the gas-phase reaction SbH2(NMe2) → SbH2 + NMe2 was studied in a collision-limit estimate on ωB97M-V//PBE0-D3(BJ) (remark: not checked against measurements), where its log10 of an upper bound on the high-pressure rate constant in s⁻¹ at 200 °C equals -3.5, its log10 of an upper bound on the high-pressure rate constant in s⁻¹ at 300 °C equals 0.3 and its log10 of an upper bound on the high-pressure rate constant in s⁻¹ at 400 °C equals 2.9.
Within a collision-limit estimate on ωB97M(2)//PBE0-D3(BJ), the gas-phase reaction MoF5(NHMe) → MoF5 + NHMe (remark: not checked against measurements) is found to have a log10 of an upper bound on the high-pressure rate constant in s⁻¹ at 200 °C of -4.7, a log10 of an upper bound on the high-pressure rate constant in s⁻¹ at 300 °C of -0.5 and a log10 of an upper bound on the high-pressure rate constant in s⁻¹ at 400 °C of 2.5.
Within a collision-limit estimate on ωB97M(2)//PBE0-D3(BJ), the gas-phase reaction GeMe3Cl → GeMe3 + Cl (remark: not checked against measurements) is found to have a log10 of an upper bound on the high-pressure rate constant in s⁻¹ at 200 °C of -31.5, a log10 of an upper bound on the high-pressure rate constant in s⁻¹ at 300 °C of -23.0 and a log10 of an upper bound on the high-pressure rate constant in s⁻¹ at 400 °C of -17.1.
Within a collision-limit estimate on CCSD(T)//PBE0-D3(BJ), the gas-phase reaction AlF3 → AlF2 + F (remark: not checked against measurements) is found to have a log10 of an upper bound on the high-pressure rate constant in s⁻¹ at 200 °C of -53.8, a log10 of an upper bound on the high-pressure rate constant in s⁻¹ at 300 °C of -41.4 and a log10 of an upper bound on the high-pressure rate constant in s⁻¹ at 400 °C of -32.6.
the gas-phase reaction Ga(NH2)(NMe2)2 → Ga(NMe2)2 + NH2 was studied in a collision-limit estimate on r²SCAN-D4//PBE0-D3(BJ) (remark: not checked against measurements), where its log10 of an upper bound on the high-pressure rate constant in s⁻¹ at 200 °C equals -19.1, its log10 of an upper bound on the high-pressure rate constant in s⁻¹ at 300 °C equals -12.6 and its log10 of an upper bound on the high-pressure rate constant in s⁻¹ at 400 °C equals -8.0.
the gas-phase reaction MgCp(iPr) → MgCp + iPr was studied in a collision-limit estimate on PBE0-D3(BJ) (remark: not checked against measurements), where its log10 of an upper bound on the high-pressure rate constant in s⁻¹ at 200 °C equals -3.9, its log10 of an upper bound on the high-pressure rate constant in s⁻¹ at 300 °C equals -0.1 and its log10 of an upper bound on the high-pressure rate constant in s⁻¹ at 400 °C equals 2.7.
the gas-phase reaction Pb(OEt)2 → Pb(OEt) + OEt was studied in a collision-limit estimate on ωB97M(2)//PBE0-D3(BJ) (remark: not checked against measurements), where its log10 of an upper bound on the high-pressure rate constant in s⁻¹ at 200 °C equals -11.0, its log10 of an upper bound on the high-pressure rate constant in s⁻¹ at 300 °C equals -5.6 and its log10 of an upper bound on the high-pressure rate constant in s⁻¹ at 400 °C equals -1.8.
the gas-phase reaction SbCl2(OMe) → SbCl2 + OMe was studied in a collision-limit estimate on ωB97M-V//PBE0-D3(BJ) (remark: not checked against measurements), where its log10 of an upper bound on the high-pressure rate constant in s⁻¹ at 200 °C equals -14.2, its log10 of an upper bound on the high-pressure rate constant in s⁻¹ at 300 °C equals -8.4 and its log10 of an upper bound on the high-pressure rate constant in s⁻¹ at 400 °C equals -4.4.
the gas-phase reaction [BeH2]2 → 2 BeH2 was studied in a collision-limit estimate on ωB97M-V//PBE0-D3(BJ) (remark: not checked against measurements), where its log10 of an upper bound on the high-pressure rate constant in s⁻¹ at 200 °C equals 2.5, its log10 of an upper bound on the high-pressure rate constant in s⁻¹ at 300 °C equals 4.8 and its log10 of an upper bound on the high-pressure rate constant in s⁻¹ at 400 °C equals 6.5.
Within a collision-limit estimate on r²SCAN-D4//PBE0-D3(BJ), the gas-phase reaction AlMeCl2(NHMe2) → AlMeCl2 + HNMe2 (remark: not checked against measurements) is found to have a log10 of an upper bound on the high-pressure rate constant in s⁻¹ at 200 °C of 1.6, a log10 of an upper bound on the high-pressure rate constant in s⁻¹ at 300 °C of 4.5 and a log10 of an upper bound on the high-pressure rate constant in s⁻¹ at 400 °C of 6.6.
the gas-phase reaction Li(NMe2) → Li + NMe2 was studied in a collision-limit estimate on r²SCAN-D4//PBE0-D3(BJ) (remark: not checked against measurements), where its log10 of an upper bound on the high-pressure rate constant in s⁻¹ at 200 °C equals -6.8, its log10 of an upper bound on the high-pressure rate constant in s⁻¹ at 300 °C equals -2.8 and its log10 of an upper bound on the high-pressure rate constant in s⁻¹ at 400 °C equals 0.1.
Within a collision-limit estimate on PBE0-D3(BJ), the gas-phase reaction GeMe3(OSiH3) → GeMe2(OSiH3) + Me (remark: not checked against measurements) is found to have a log10 of an upper bound on the high-pressure rate constant in s⁻¹ at 200 °C of -17.8, a log10 of an upper bound on the high-pressure rate constant in s⁻¹ at 300 °C of -11.5 and a log10 of an upper bound on the high-pressure rate constant in s⁻¹ at 400 °C of -7.1.
Within a collision-limit estimate on ωB97M(2)//PBE0-D3(BJ), the gas-phase reaction Mg(C5Me5)2 → Mg(C5Me5) + C5Me5 (remark: not checked against measurements) is found to have a log10 of an upper bound on the high-pressure rate constant in s⁻¹ at 200 °C of -12.8, a log10 of an upper bound on the high-pressure rate constant in s⁻¹ at 300 °C of -6.8 and a log10 of an upper bound on the high-pressure rate constant in s⁻¹ at 400 °C of -2.5.
the gas-phase reaction Sn(thd)2 → Sn(thd) + thd (thd: 2,2,6,6-tetramethyl-3,5-heptanedionato) was studied in a collision-limit estimate on ωB97M(2)//PBE0-D3(BJ) (remark: not checked against measurements), where its log10 of an upper bound on the high-pressure rate constant in s⁻¹ at 200 °C equals -19.8, its log10 of an upper bound on the high-pressure rate constant in s⁻¹ at 300 °C equals -12.5 and its log10 of an upper bound on the high-pressure rate constant in s⁻¹ at 400 °C equals -7.4.
Within a collision-limit estimate on PBE0-D3(BJ), the gas-phase reaction BiMe2I → BiMe2 + I (remark: not checked against measurements) is found to have a log10 of an upper bound on the high-pressure rate constant in s⁻¹ at 200 °C of -8.7, a log10 of an upper bound on the high-pressure rate constant in s⁻¹ at 300 °C of -4.4 and a log10 of an upper bound on the high-pressure rate constant in s⁻¹ at 400 °C of -1.4.
the gas-phase reaction AsH2(SH) → AsH2 + SH was studied in a collision-limit estimate on PBE0-D3(BJ) (remark: not checked against measurements), where its log10 of an upper bound on the high-pressure rate constant in s⁻¹ at 200 °C equals -11.1, its log10 of an upper bound on the high-pressure rate constant in s⁻¹ at 300 °C equals -6.2 and its log10 of an upper bound on the high-pressure rate constant in s⁻¹ at 400 °C equals -2.7.
the gas-phase reaction [Ga(NCO)3]2 → 2 Ga(NCO)3 was studied in a collision-limit estimate on ωB97M(2)//PBE0-D3(BJ) (remark: not checked against measurements), where its log10 of an upper bound on the high-pressure rate constant in s⁻¹ at 200 °C equals 1.2, its log10 of an upper bound on the high-pressure rate constant in s⁻¹ at 300 °C equals 4.3 and its log10 of an upper bound on the high-pressure rate constant in s⁻¹ at 400 °C equals 6.4.
the gas-phase reaction MgClBr → MgCl + Br was studied in a collision-limit estimate on PBE0-D3(BJ) (remark: not checked against measurements), where its log10 of an upper bound on the high-pressure rate constant in s⁻¹ at 200 °C equals -26.7, its log10 of an upper bound on the high-pressure rate constant in s⁻¹ at 300 °C equals -19.2 and its log10 of an upper bound on the high-pressure rate constant in s⁻¹ at 400 °C equals -14.0.
Within a collision-limit estimate on ωB97M-V//PBE0-D3(BJ), the gas-phase reaction Ge(NEtMe)2 → Ge(NEtMe) + NEtMe (remark: not checked against measurements) is found to have a log10 of an upper bound on the high-pressure rate constant in s⁻¹ at 200 °C of -10.4, a log10 of an upper bound on the high-pressure rate constant in s⁻¹ at 300 °C of -5.0 and a log10 of an upper bound on the high-pressure rate constant in s⁻¹ at 400 °C of -1.2.
Within a collision-limit estimate on ωB97M(2)//PBE0-D3(BJ), the gas-phase reaction SbI2 → SbI + I (remark: not checked against measurements) is found to have a log10 of an upper bound on the high-pressure rate constant in s⁻¹ at 200 °C of -6.8, a log10 of an upper bound on the high-pressure rate constant in s⁻¹ at 300 °C of -2.9 and a log10 of an upper bound on the high-pressure rate constant in s⁻¹ at 400 °C of -0.2.
the gas-phase reaction PFCl2 → PCl2 + F was studied in a collision-limit estimate on r²SCAN-D4//PBE0-D3(BJ) (remark: not checked against measurements), where its log10 of an upper bound on the high-pressure rate constant in s⁻¹ at 200 °C equals -35.5, its log10 of an upper bound on the high-pressure rate constant in s⁻¹ at 300 °C equals -26.3 and its log10 of an upper bound on the high-pressure rate constant in s⁻¹ at 400 °C equals -19.9.
the gas-phase reaction Hf(NMe2)3(acac) → Hf(NMe2)2(acac) + NMe2 (acac: acetylacetonato) was studied in a collision-limit estimate on PBE0-D3(BJ) (remark: not checked against measurements), where its log10 of an upper bound on the high-pressure rate constant in s⁻¹ at 200 °C equals -11.4, its log10 of an upper bound on the high-pressure rate constant in s⁻¹ at 300 °C equals -5.9 and its log10 of an upper bound on the high-pressure rate constant in s⁻¹ at 400 °C equals -2.0.
the gas-phase reaction BiBr → Bi + Br was studied in a collision-limit estimate on ωB97M(2)//PBE0-D3(BJ) (remark: not checked against measurements; spin-orbit coupling is treated only roughly), where its log10 of an upper bound on the high-pressure rate constant in s⁻¹ at 200 °C equals -12.6, its log10 of an upper bound on the high-pressure rate constant in s⁻¹ at 300 °C equals -7.9 and its log10 of an upper bound on the high-pressure rate constant in s⁻¹ at 400 °C equals -4.5.
the gas-phase reaction CoCp(CO)(SMe2) → CoCp(SMe2) + CO was studied in a collision-limit estimate on CCSD(T)//PBE0-D3(BJ) (remark: not checked against measurements; a ground state's spin is unsure; a large T1 diagnostic), where its log10 of an upper bound on the high-pressure rate constant in s⁻¹ at 200 °C equals 0.2, its log10 of an upper bound on the high-pressure rate constant in s⁻¹ at 300 °C equals 3.6 and its log10 of an upper bound on the high-pressure rate constant in s⁻¹ at 400 °C equals 5.9.